Si2N2O, recoiling O atom, sinoite structure, axes c < b < a, bonded to 2 Si, 200-atom cell at 0 K, kicked along [-0.18 0.26 1], 61° from pointing at a bonded neighbour, on a line that passes 1.3 Å from the N atom 2.5 Å ahead
functional: r2SCAN molecular dynamics
remark: this method missed its lab check in oxides; from the kinematics of one head-on collision with a free atom
minimum incident H ion energy to transfer the threshold displacement energy (any surviving defect): 80.7 eV
minimum incident He ion energy to transfer the threshold displacement energy (any surviving defect): 28.1 eV
minimum incident B ion energy to transfer the threshold displacement energy (any surviving defect): 18.7 eV
minimum incident F ion energy to transfer the threshold displacement energy (any surviving defect): 18.1 eV
minimum incident Ar ion energy to transfer the threshold displacement energy (any surviving defect): 22.0 eV
minimum incident As ion energy to transfer the threshold displacement energy (any surviving defect): 31.0 eV

antimony telluride, Te primary knock-on atom (PKA), Bi2Te3-type, 3 Sb nearest neighbours, 140 atoms, 0 K, lattice fixed at r2SCAN+rVV10, PKA launched about 3° off [10-10], 64° away from a bonded neighbour, passing 1.8 Å from the Sb atom lying 4.9 Å ahead
functional: r2SCAN molecular dynamics
remark: not checked against measurements; from the kinematics of one head-on collision with a free atom
minimum incident H ion energy to transfer the threshold displacement energy (any surviving defect): 255 eV
minimum incident He ion energy to transfer the threshold displacement energy (any surviving defect): 67.2 eV
minimum incident B ion energy to transfer the threshold displacement energy (any surviving defect): 27.5 eV
minimum incident F ion energy to transfer the threshold displacement energy (any surviving defect): 17.6 eV
minimum incident Ar ion energy to transfer the threshold displacement energy (any surviving defect): 10.9 eV
minimum incident As ion energy to transfer the threshold displacement energy (any surviving defect): 8.51 eV

SiO2, recoiling Si atom, α-quartz structure, bonded to 4 O, 180-atom cell at 0 K, kicked about 3° off [0001], 42° from pointing at a bonded neighbour, on a line that passes 0.9 Å from the O atom 4.3 Å ahead
functional: r2SCAN molecular dynamics
remark: this method missed its lab check in oxides; a lower window of damage may have been missed; from the kinematics of one head-on collision with a free atom
minimum incident H ion energy to transfer the threshold displacement energy (any surviving defect): 335 eV
minimum incident He ion energy to transfer the threshold displacement energy (any surviving defect): 103 eV
minimum incident B ion energy to transfer the threshold displacement energy (any surviving defect): 55.8 eV
minimum incident F ion energy to transfer the threshold displacement energy (any surviving defect): 46.5 eV
minimum incident Ar ion energy to transfer the threshold displacement energy (any surviving defect): 46.2 eV
minimum incident As ion energy to transfer the threshold displacement energy (any surviving defect): 56.5 eV

tungsten diselenide, Se primary knock-on atom (PKA), 2H phase, CN = 3 (W), 150-atom supercell, T = 0 K, r2SCAN+rVV10 lattice parameters, v₀ ∥ [0.8 -1 0.2 -0.14], 60° from a bond axis, miss distance 1.5 Å to the Se atom 3.0 Å ahead
functional: r2SCAN molecular dynamics
remark: not checked against measurements; may be off, as a trajectory didn't conserve energy well; from the kinematics of one head-on collision with a free atom
minimum incident H ion energy to transfer the threshold displacement energy (any surviving defect): 301 eV
minimum incident He ion energy to transfer the threshold displacement energy (any surviving defect): 81.7 eV
minimum incident B ion energy to transfer the threshold displacement energy (any surviving defect): 35.4 eV
minimum incident F ion energy to transfer the threshold displacement energy (any surviving defect): 24.0 eV
minimum incident Ar ion energy to transfer the threshold displacement energy (any surviving defect): 16.8 eV
minimum incident As ion energy to transfer the threshold displacement energy (any surviving defect): 15.0 eV

aluminum fluoride, F primary knock-on atom (PKA), α-AlF3, 2 Al neighbours, 176-atom supercell at 0 K, PKA direction [0.86 0.14 -1 0.32], 29° from the closest bond direction, impact parameter 0.9 Å with the Al atom 1.6 Å ahead
functional: r2SCAN molecular dynamics
remark: not checked against measurements; from the kinematics of one head-on collision with a free atom
minimum incident H ion energy to transfer the threshold displacement energy (any surviving defect): 148 eV
minimum incident He ion energy to transfer the threshold displacement energy (any surviving defect): 49.4 eV
minimum incident B ion energy to transfer the threshold displacement energy (any surviving defect): 30.7 eV
minimum incident F ion energy to transfer the threshold displacement energy (any surviving defect): 28.4 eV
minimum incident Ar ion energy to transfer the threshold displacement energy (any surviving defect): 32.5 eV
minimum incident As ion energy to transfer the threshold displacement energy (any surviving defect): 44.0 eV